* tetragonal RhPt₂Mg₃ (P4/mmm): MS-B86bl DOS near EF (about ±0.2 eV) 0.269 states/eV per atom